{"formula": "single Al adatom on a 1-ML pseudomorphic Al film on Cu(111)", "xc": "r2SCAN+rVV10", "remark": "not checked against measurements; the adatom is metastable, as it's lower once it enters or rearranges the surface; it may sink or react before it hops; the adatom is partly embedded, or the surface buckles under it; the added element's arrangement is assumed", "Ea (exchange mechanism, adatom with surface atom) [eV]": 0.056}
{"formula": "a single Ru adatom on Mg(0001)", "xc": "r2SCAN+rVV10", "remark": "this method missed its lab check on barriers; the adatom is metastable, as it's lower once it enters or rearranges the surface; a lower route may have been missed; functionals disagree on its spin", "Ea (exchange mechanism, adatom with surface atom) [eV]": 0.172}
{"formula": "isolated Ir adatom on Ir(111) with 0.25 ML of Si substituted into the surface layer", "xc": "DFT-PBEsol", "remark": "not checked against measurements; probably depends on the cell's size; the added element's arrangement is assumed", "Ea (exchange mechanism, adatom with surface atom) [eV]": 0.383}
{"formula": "single Co adatom on a 1-ML pseudomorphic Au overlayer on Ru(0001)", "xc": "r2SCAN+rVV10", "remark": "not checked against measurements; a lower route may have been missed; the added element's arrangement is assumed", "Ea (exchange mechanism, adatom with surface atom) [eV]": 0.846}
{"formula": "Rh_1 on Mo(100)", "xc": "DFT-PBEsol", "remark": "the same calculation in r2SCAN+rVV10 missed its lab check on barriers; a lower route may have been missed; probably depends on the cell's size", "Ea (exchange mechanism, adatom with surface atom) [eV]": 0.963}
{"formula": "isolated Al adatom on Al(111) with 0.25 ML of Zn substituted into the surface layer", "xc": "r2SCAN+rVV10", "remark": "not checked against measurements; a lower route may have been missed; the added element's arrangement is assumed", "Ea (exchange mechanism, adatom with surface atom) [eV]": 0.366}